Within ωB97M(2) with measured sublimation enthalpies, the reaction 3 WO2Cl2(g) + 4 CO(g) → W(s) + 2 WOCl3(g) + 4 CO2(g) (remark: the same calculation in ωB97M-V missed its lab check) is found to have a reaction enthalpy at 298 K of 0.15 eV.
Within HSE, Si_Zr in ordered Hf0.5Zr0.5O2 [P-1] (alloy with an ordered atomic arrangement) (remark: the carriers may be the host's own; a charge may not be stable; a further charge may be stable) is found to have a highest stable charge state of 2 e.
Within r²SCAN, Lu_Hf–Lu_Hf in monoclinic hafnium(IV) oxide (total spin moment of 0 μB in the 0 charge state and 1 μB in the -1 charge state, with a metastable structure in the -1 charge state) (remark: one charge is never the lowest (negative U); the carrier changes its orbital on the way; one vibration describes it poorly; from an extrapolated curve; such barriers missed their lab check, and real ones can be far lower) is found to have a classical thermal barrier for electron capture from the 1D configuration-coordinate model, starting charge state 0 of 0.00 eV and a Marcus barrier for electron capture in charge state 0 of 0.00 eV.
The ligand transfer F* + TiCl4 → Cl* + TiFCl3, which hands Cl to a top Zr atom (originally bonded to 6 F) on amorphous ZrF4 (surface area of 1.39 nm² per cell) was studied in r²SCAN+rVV10 (remark: one site of one small amorphous model), where its atomic charge of the reacting F atom at the transition state from Bader analysis equals -0.71 e, its atomic charge of the reacting Zr atom at the transition state from Bader analysis equals 2.83 e, its atomic charge of the reacting Ti atom at the transition state from Bader analysis equals 2.11 e and its atomic charge of the reacting Cl atom at the transition state from Bader analysis equals -0.61 e.
Within RPBE, an ordered alloy with platinum at a site fraction x = 1/16 on the molybdenum sublattice of molybdenum [Im-3m] (Mo15Pt (Pm-3m), neutral cell, [100] uniaxial tension with lateral and shear stresses relaxed) (remark: not checked against measurements; earlier instabilities weren't tested) is found to have an ideal strength in tension (first peak of the true stress vs. strain curve) of 19.1 GPa, a critical engineering strain εc at peak tensile stress of 11.2 % and a solute-induced relative change in the host's ideal strength in tension of -30.4 %.
Within HISS, Sc_Si–V_C in 4H-carborundum (at the h site of C and the k site of Si, spin moment 1 μB in charge state 0 and 0 μB in charge state -1) (remark: the spin is unsure; such barriers missed their lab check, and real ones can be far lower) is found to have a classical thermal barrier for electron capture from the 1D configuration-coordinate model, starting charge state 0 of 0.50 eV, a Marcus barrier for electron capture in charge state 0 of 0.35 eV, a classical activation energy for hole capture at charge -1, from the CC diagram of 2.20 eV and a Marcus-theory energy barrier to hole capture, initial charge -1 of 1.99 eV.
Within B3LYP-D4/C-PCM, the third intermediate in the aqueous cleavage of the Si-O bond of SiF3-OHf(OH)3 (a cluster model of a silicate of Hf) by HF (3 further explicit waters, etchant at 1 mol/L, associative path; at this point: adduct) is found to have an interatomic distance r(Si-O) for the bond to the departing group of 1.799 Å.
Within r²SCAN, argon interstitial migration in titanium [P6_3/mmc] (remark: not checked against measurements) is found to have an energy barrier to diffusion parallel to the (001) plane uncorrected for zero-point vibrations of 0.93 eV and a zero-point-corrected activation energy for migration in the (001) plane of 0.91 eV.
An H atom (of a hydroxyl; nearest O at 0.993 and 1.83 Å; its O has Ga at 1.90 Å (which has 5 O), Zn at 2.10 Å (4 O), Zn at 2.13 Å (4 O)) at interstitial H (charge +1; as a hydroxyl; nearest metals Ga at 2.3 Å, Zn at 2.4 Å, Zn at 2.5 Å, Zn at 2.5 Å and Ga at 2.9 Å) in reduced-density amorphous InGaZnO4 (ρ = 5.53 g cm⁻³) was studied in HSE06 on r²SCAN geometries (remark: such values missed their lab check, which had only other elements; a learned potential made the glass), where its nuclear quadrupole coupling constant C_Q of ²H equals 0.213 MHz and its asymmetry ηQ of the quadrupole coupling tensor equals 0.10.
Within PBEsol with a finer k-mesh on r²SCAN+rVV10 geometries, a short-circuited Ru(0001)/HfO2(111)/Ru(0001) capacitor with a polar Pca2_1 film (6 cation planes thick, hcp Ru strained to fit the film, abrupt single-domain model, polarization counted from cubic fluorite, with 1 O added for each outermost cation at its top interface, polarized toward the top interface) (remark: the same calculation in HSE06 missed its lab check) is found to have a Φn (P pointing away from the interface) of 1.88 eV, an electron SBH at the interface on the head side of the polarization vector of 2.65 eV, a hole barrier height for polarization directed away from the interface of 2.50 eV and a Φp (P pointing toward the interface) of 1.74 eV.
The band of the N-C stretch of CH2 bonded to C and N (mixed with the C-C stretch of CH3 bonded to C; the lower in wavenumber of 2 such; one mode per cell) at the reacting site after the step Si-H* + Hf(NEt2)4 → Si-Hf(NEt2)3* + HNEt2 on Si(100)-(2×1):H with one H bonded to each Si of every dimer (in-plane cell area of 1.2 nm²) was studied in GGA-PBEsol (remark: not checked against measurements; the product may have lower forms), where its infrared intensity per cell for polarization perpendicular to the surface equals 0.3 km/mol.
A free-standing 0.92 nm diameter [001] nanowire of HfSi2 [Cmcm] (15 atoms per repeat, as Hf5Si10) was studied in RPBE on rescaled r²SCAN geometries (remark: this method missed its lab check on elements' work functions; partly reconstructed from the ideal cut), where its workfunction ϕ equals 4.21 eV.
Within HSE, interstitial oxygen close to the interface of Al2O3 with the (0001) face of 4H-SiC (5.0 Å into the 4H-SiC from interface 2, the C face, (000-1), of 4H-SiC against Al2O3, bonded to 1 C + 2 Si at charge +2, bonded to 3 Si at charge -2, Fermi level at the VBM of 4H-SiC, against O2 molecules) (remark: one site in one model; involves a charge that breaks a bond of the interface's own; not checked against measurements) is found to have a ΔHf (q = -1) of 3.22 eV.
Within r²SCAN on r²SCAN+rVV10 geometries, the reaction Si-N + HCl → Si-Cl + H-N of one molecule with one Si-N bond in a-Hf2Si2O5N2 (one 1.7 Å bond picked for low TS energy, with 3 O and 1 N on the attacked Si and 2 Si and 2 Hf on the leaving N, whose other bonds make 88°, 121° and 142° with the reacting bond) (remark: barely checked against measurements; a learned potential made the glass; probably about 0.2 eV too low, to judge by coupled cluster on molecules; the search is unsure in glasses with a metal; the highest of 2 saddles; the attacked bond doesn't fully break) is found to have an E(TS) − E(free molecule) − E(empty glass) of 1.13 eV.
Within r²SCAN+rVV10//rev-vdW-DF2, the reaction Si2Cl6* → SiCl2SiCl3* + Cl* on Ni-terminated δ-Ni2Si(100) (axes b < a < c) precovered with 1.9 CH2CHCH2 per nm² (in-plane cell area 1.05 nm²) (remark: the same calculation in rev-vdW-DF2 missed its lab check on clean surfaces' barriers; any barrier to entering the layer is left out; the saddle is mainly another motion than the bond's breaking) is found to have a TS energy vs. gas-phase reactant of -0.95 eV.
Within ωB97X-D3(BJ), the transition state of the gas-phase ligand exchange SiH(N(CH3)2)3 + Zn(C2H5)2 → SiH(CH2CH3)(N(CH3)2)2 + Zn(N(CH3)2)(C2H5) (singlet path) is found to have an interatomic distance R(Si-N) of the cleaving bond of 1.81 Å, a bond order (Mayer) of the Si–N bond undergoing cleavage of 0.84, an interatomic distance R(Zn-C) of the cleaving bond of 2.21 Å, a bond order (Mayer) of the Zn–C bond undergoing cleavage of 0.42, a forming Si–C bond length of 2.45 Å and a Si–C Mayer bond order (forming bond) of 0.52.
Within transition-state theory on r²SCAN+rVV10, one Ne atom in a-MgAl2O4 (remark: not checked against measurements; a learned potential made the glass; uncertain by an order of magnitude or more; a real film may be far more permeable) is found to have a log₁₀[P/(mol m⁻¹ s⁻¹ Pa⁻¹)] for the dilute gas at 25 °C, 5-cell median of -55.0, a log₁₀[P/(mol m⁻¹ s⁻¹ Pa⁻¹)] for the dilute gas at 200 °C, 5-cell median of -39.9 and a log₁₀[P/(mol m⁻¹ s⁻¹ Pa⁻¹)] for the dilute gas at 400 °C, 5-cell median of -32.3.
the reaction Ru(CH3)Cp(CO)2* → Ru(CH3)Cp(CO)* + CO* on Ru(0001) precovered with 7.5 NH per nm² (in-plane cell area 1.59 nm²) was studied in RPBE//rev-vdW-DF2 (remark: the layer has a lower arrangement that the search missed), where its TS energy vs. gas-phase reactant equals 0.81 eV and its ΔΔE_TS (covered − clean, each vs. gas phase) equals 1.25 eV.
Within PBE0-D3(BJ)//ωB97X-D3(BJ), W(CO)5 + HBr → WHBr(CO)5 (gas phase, oxidative addition) (remark: the same calculation in ωB97M-V missed its lab check on activation energies; part of the path wasn't followed, so the barrier may be higher) is found to have an enthalpy change at 298 K from the separated reactants to the singlet activated complex of step 1 of 2 of -58.8 kJ mol⁻¹.
K migration by the vacancy mechanism in TiSi2 [Cmcm] (on Si's site, paired with a vacancy of Si, axes a < c < b) was studied in optB86b-vdW on r²SCAN geometries (remark: the same calculation in r2SCAN missed its lab check), where its Q at fixed vacancy concentration equals 0.26 eV.
Within r²SCAN+rVV10, a top Zr atom (originally bonded to 6 F) carrying 1 OH (the surface has 1 F fewer) on (100) face of β-ZrF4 (surface area of 1.54 nm² per cell) is found to have a Zr Bader charge of 2.86 e, a Σq_Bader over the ligands of -0.64 e, an outward atomic displacement of Zr of 0.00 Å, a bond length from the Zr atom to its nearest bonded surface atom of 2.04 Å and a remaining surface coordination of the Zr atom, ligands excluded of 4.
H-passivated Ge(110) slab, one H per top Ge atom, with 1.5 HCl per square nanometre adsorbed on it (surface area of 1.36 nm² per cell) was studied in r²SCAN+rVV10 (remark: a rebuilt layer, which a real surface needn't reach; from a provisional projection), where its arithmetic mean of the H-Ge ICOHP over added H atoms bonded to 1 Ge equals -6.10 eV and its mean ICOBI per H–Ge bond, added H with 1 Ge neighbours equals 0.95.
Ir_Nb in B-diniobium pentoxide was studied in r²SCAN with HSE06 band edges, where its zero-phonon line energy E_ZPL for capture of an electron by the defect with charge +1 equals 2.13 eV, its E_rel (e⁻ capture at q = +1) equals 0.60 eV, its mean phonon energy ħω for electron capture at q = +1 equals 80 meV, its lower bound on the Huang–Rhys factor S for electron capture in charge state +1 equals 7.6, its classical CC-diagram barrier to nonradiative electron trapping by a defect of charge +1 equals 0.96 eV and its FWHM at 300 K of the luminescence from electron capture by a centre of charge +1 equals 0.54 eV.
Within r²SCAN molecular dynamics, the recoil ejection of SO2 from the surface of 2D MoS2 (one layer) with added O at 5.7 nm⁻² (outward normal recoil of the entire SO2 group, E = 3.316 eV (2 S-O + 1 S-Mo bonds to the substrate, S depth 1.18 Å from the topmost atom), 1.40 nm² lateral cell, 0 K, 1 trajectory) (remark: may be off, as the trajectory didn't conserve energy well) is found to have a ΔE_pot(t = 18.86 fs) of 1.00 eV, a ΔE_pot(t = 51.03 fs) of 1.25 eV, a ΔE_pot(t = 102.03 fs) of 1.76 eV and a ΔE_pot(t = 153.03 fs) of 2.37 eV.